Crystal; Space group; System; Functional; Remark; Calculated bandgap [eV]; expt.
B2 TiCo; Pm-3m; +2% biaxial strain in the (110) plane; HSE06; doubtful; 0.00; unstrained TiCo (Pm-3m): band gap 0 eV (a metal, no gap)
BeS; P-3m1; -3% biaxial strain in the (0001) plane; N12; -; 3.71; unstrained BeS (F-43m): band gap 5.5 eV
β-RbCuC2; -; -; HSE06; -; 3.17; -
KRhF6; R-3; -; PBEsol; -; 0.00; -
ZrTi; P-3m1; 2 + 2 superlattice; HSE12; -; 0.00; -
BaSnN; P4_2/mmc; -; r2SCAN+SOC; -; 0.00; -
ScPtRh2; P4/mmm; at 10 GPa; PBEsol+DMFT; -; 0.00; -
ordered Hf0.5Zr1.5TaN3; P-6m2; -; PBEsol; -; 0.00; -
gallium oxide; R3m; using the Al2O3 cell parameters; PBEsol; -; 3.07; unstrained Ga2O3 (β, monoclinic): band gap 4.8 eV (approximate)
calcium pyrotantalate; Fd-3m; -; HSE06; -; 3.79; -
TiSiC2; P-4m2; -1.5% uniaxial deformation along [110]; HSEsol; -; 1.51; -
Gd3GaO; Pm-3m; -; HSE12s; not the ground state; 0.00; -
AuScS2; R-3m; -; WC; -; 0.93; -
Rb2PdF5; P4/mmm; +1.2% equibiaxial strain in (100); r2SCAN+SOC; -; 0.00; -
CsKAgF5; Pmmm; -; HSE12s; doubtful: it relaxed to a cell whose proportions differ from the given one's by over 8%; 2.24; -
Ca5OSe4; I-4m2; using the Cd5OSe4 cell parameters; HSE06; -; 3.86; -